At the RPBE level, an oxygen interstitial in Al3Pd2 (P-3m1) (remark: not checked against measurements) shows an E_f − E_f,min for O sites, Pd-rich limit bounded by zero native defect formation energy of 0.42 eV, an E_f − E_f,min for O sites, Al-rich limit bounded by zero native defect formation energy of 1.30 eV and a formation energy above that of the most favorable O site, for chemical potentials at the middle of their allowed range of 0.86 eV.
According to rev-vdW-DF2//r²SCAN+rVV10, the etch step *ZrBr + HBr(g) → *ZrBr-Br + H (on 1 O) (HBr splitting its H-Br bond; once the site has reacted with 1 HBr) on clean monoclinic ZrO2(-111) surface (1.33 nm² slab cell) (remark: not checked against measurements; a barrierless path may exist; a higher saddle may lie on the way; the saddle covers only a later part of the step) has an Ea from an intermediate of 0.34 eV and a transition-state energy relative to the separated reactants of -0.37 eV.
At the harmonic transition-state theory on r²SCAN+rVV10//rev-vdW-DF2 level, the reaction CHCCHCHC* → CCHCHC* + CH* on Ni(111) (remark: the same calculation in rev-vdW-DF2 missed its lab check on barriers) shows a base-10 logarithm of the forward reaction rate constant in s⁻¹ at 200 °C of 1.9, a base-10 logarithm of the forward reaction rate constant in s⁻¹ at 300 °C of 3.8, a base-10 logarithm of the forward reaction rate constant in s⁻¹ at 400 °C of 5.1 and a log10 of the reverse rate coefficient in s⁻¹ per surface site at 300 °C, for unit coverages of the reacting species of 7.3.
According to HSE06 on r²SCAN geometries, an O atom (bonded to 2 Ga and 1 Zn; 2.80 Å from the defect) at an O vacancy (charge +2; the missing O was bonded to 2 In and 1 Zn; nearest metals In at 2.0 Å, In at 2.1 Å, Zn at 2.3 Å, Ga at 3.1 Å and Zn at 3.2 Å) in low-density amorphous InGaZnO4 (5.24 g/cm³) (remark: such values missed their lab check; a learned potential made the glass; includes a lasting rearrangement of the glass; the sign means little, as η is near 1) has a ¹⁷O C_Q of -3.09 MHz.